DFT results

Task: estimate the transition-state theory on RPBE//r2SCAN+rVV10 result for the etch step (*O)3Si(OH) + H3PO4(g) → (*O)2Si(OH)(OPO(OH)2) + *OH (H3PO4 breaking the Si-O back bond) on amorphous SiO$_{2}$ slab terminated with OH at an areal density of 4.1 nm⁻² (at the Si that starts bonded to O at 1.59, O at 1.62, O at 1.64 and O at 1.65 Å, whose 1.65 Å bond breaks, 1.45 nm² cell) (remark: r2SCAN+rVV10 missed its lab check on barriers; a higher saddle may lie on the way; one patch of a glass that a learned potential made; one site of one small amorphous model; the surface is metastable, as it has a lower form).
Answer: log10 of the rate of passage through the TS in s⁻¹ per free site from the gas-phase reactant at 1 Torr and 250 °C -7.1, log10 of the rate of passage through the TS in s⁻¹ per free site from the gas-phase reactant at 1 Torr and 600 °C -4.4, log10 of the forward rate constant (s⁻¹) at 25 °C, starting from the adsorbed reactant -3.0, log10 of the forward rate constant (s⁻¹) at 250 °C, starting from the adsorbed reactant 3.7 and log10 of the forward rate constant (s⁻¹) at 600 °C, starting from the adsorbed reactant 7.3

Q: What does optB88-vdW//r2SCAN+rVV10 give for the reaction Mo(CO)5* + H2 → Mo(CO)4(H2)* + CO on amorphous TiO2 (OH density 4.1 nm⁻²) bearing the surface product of Mo(CO)6 → Mo(CO)5* + CO (A = 1.46 nm² per cell) (remark: not checked against measurements; one patch of a glass that a learned potential made; the ligand could probably leave far faster unaided)?
A: The activation barrier relative to the adsorbed state is 1.17 eV and the transition-state energy relative to the separated reactants is 1.08 eV.

Task: estimate the r2SCAN+rVV10 result for nonpolar orthorhombic Pbcn HfO$_{2}$ co-doped with 3.12% La on the cation sublattice and 1.56% F on the anion sublattice (stress-free, one quasi-random Hf31LaO63F cell).
Answer: cell volume normalized per cation site 36.80 Å³

Q: What does ωB97M-V//ωB97X-D3(BJ) give for the gas-phase dissociative ionization e⁻ + AsH2(NHtBu) → AsH(NHtBu)⁺ + H + 2 e⁻ (remark: not checked against measurements)?
A: The E$_{th}$ (thermochemical, 0 K) is 9.55 eV.

Q: What does scalar-relativistic r2SCAN give for a free pair of neutral selenium and palladium atoms (lowest electronic state found)?
A: The E(HOMO) at a distance of 0.8 Å is -6.74 eV, the E(HOMO) at a distance of 0.9 Å is -6.03 eV, the E(HOMO) at a distance of 1 Å is -5.23 eV, the E(HOMO) at a distance of 1.1 Å is -4.89 eV, the E(HOMO) at a distance of 1.2 Å is -5.15 eV and the E(HOMO) at a distance of 1.3 Å is -5.36 eV.

Q: What does r2SCAN+rVV10 give for BuOH adsorbed on TiN(111), with a full layer of O in the places of the next N (coverage 1.08 per nm², intact) (remark: an idealized termination; a bond of the surface opens)?
A: The total Bader charge summed over the adsorbate atoms, net of nuclear charge is 0.12 e and the change in surface work function due to the adsorbate is -2.23 eV.

Task: estimate the optB88-vdW//rev-vdW-DF2 result for CH$_{3}$C(C)CH$_{3}$* + O* -> CH$_{3}$C(C)CH$_{2}$* + OH* on Mo (110) (remark: not checked against measurements).
Answer: reaction energy with each species adsorbed separately 0.53 eV

Task: estimate the r2SCAN+rVV10//rev-vdW-DF2 result for the reaction Ru(CH2CHCH2)2(cod)(g) + 14 (CH3)2NNH2(g) → Ru(s) + 14 CH3NCH2(g) + 14 HCN(g) + 25 H2(g) (cod: 1,5-cyclooctadiene) (remark: this method missed its lab check, putting depositions too far uphill).
Answer: reaction energy from total electronic energies 30.31 eV, free energy change of the reaction at 200 °C, 1 bar of each gas -3.49 eV, free energy change of the reaction at 300 °C, 1 bar of each gas -9.04 eV and free energy change of the reaction at 400 °C, 1 bar of each gas -14.67 eV

Task: estimate the transition-state theory on rev-vdW-DF2//r2SCAN+rVV10 result for the reaction W(CO)6 → WC6O6* (in which the surface's Si-N bond parts) on amorphous Si3N4 with 4.3 NH2 and 4.3 NH per nm² (1.16 nm² cell, gas at 10 Pa) (remark: this method missed its lab check on sticking probabilities; its edge-sharing tetrahedra may be unusually reactive; one patch of a glass that a learned potential made; the product can fall back, so it assumes a further step that takes 1 s; the slab has a lower form).
Answer: log₁₀ of the net reaction rate per surface site (s⁻¹) at 150 °C, side reactions ignored -10.1, log₁₀ of the net reaction rate per surface site (s⁻¹) at 250 °C, side reactions ignored -8.5, log₁₀ of the net reaction rate per surface site (s⁻¹) at 350 °C, side reactions ignored -7.9 and log₁₀ of the net reaction rate per surface site (s⁻¹) at 450 °C, side reactions ignored -8.6

Task: estimate the a collision-limit estimate on ωB97M-V//PBE0-D3(BJ) with Lindemann falloff result for the gas-phase reaction Al(acac)I2 → AlI2 + acac (acac: acetylacetonate) (remark: not checked against measurements).
Answer: log10 of the upper limit to the rate constant in s⁻¹ at 300 °C in 100 Pa of N$_{2}$ -30.4

Q: What does r2SCAN+rVV10 give for the initially clean (010) facet of α-phase MoO$_{3}$ with HF adsorbed to a surface density of 10.8 × 10¹⁴ molecules/cm² (1.29 nm² cell) (remark: a rebuilt layer, which a real surface needn't reach; the slab may be too thin)?
A: The mean net atomic charge (Bader) of added F with 1 Mo neighbors is -0.59 e and the mean F-Mo bond length for added F bonded to 1 Mo is 1.855 Å.

Task: estimate the r2SCAN+rVV10 result for the clean (110) surface of InP following HBr adsorption to a coverage of 8.2 molecules/nm² (1.47 nm² cell) (remark: a rebuilt layer, which a real surface needn't reach; this method missed its lab check on level shifts).
Answer: highest occupied state of the slab's upper half relative to the vacuum level -6.05 eV and lowest unoccupied state in the upper half of the slab, referenced to the vacuum level -4.18 eV

Q: What does ωB97X-D3(BJ) give for gaseous AsN⁺ (doublet, cation of: arsenic mononitride)?
A: The d(As–N) is 1.674 Å.

Q: What does DFT-PBEsol give for Ge-doped monoclinic Hf$_{0.5}$Zr$_{0.5}$O$_{2}$ (P21/c) with 6.25% of cation sites substituted (clamped to the polar phase's (001) plane at +2% biaxial strain, in its own lowest orientation, one quasi-random Hf15Zr15Ge2O64 cell) (remark: not checked against measurements)?
A: The smallest of the three pseudocubic lattice parameters is 5.097 Å, the median of the three pseudocubic lattice parameters is 5.115 Å and the pseudocubic long-axis length is 5.372 Å.

Task: estimate the harmonic transition-state theory on optB88-vdW//rev-vdW-DF2 result for cleavage of hydrogen from surface-bound CH$_{3}$CH$_{2}$CH$_{2}$, with CH$_{3}$CHCH$_{2}$ and H both staying adsorbed, on C54-TiSi$_{2}$(111) terminated by silicon (remark: the same calculation in rev-vdW-DF2 missed its lab check on barriers).
Answer: log10(k$_{f}$/s⁻¹) at 200 °C 0.7, log10(k$_{f}$/s⁻¹) at 300 °C 2.9, log10(k$_{f}$/s⁻¹) at 400 °C 4.4 and log10 k$_{b}$ (s⁻¹ per site, unit coverages) at 300 °C 6.5

Task: estimate the ωB97M-V//ωB97X-D3(BJ) result for gaseous Mo(CO)2(PF3) (name: dicarbonyl(trifluorophosphine)molybdenum).
Answer: Mo 4d character of the orbital vacated on vertical ionization 71 %, O 2p character of the orbital vacated on vertical ionization 17 %, C 2p character of the orbital vacated on vertical ionization 8 % and r.m.s. radius of the orbital that loses an electron on vertical ionisation 1.7 Å